First-principles data

QSGW with the vertex predicts that molybdenite (MoS2) in #194 has a band gap by QSGW with the vertex of 1.38 eV and a least direct gap by QSGW with the vertex of 1.96 eV.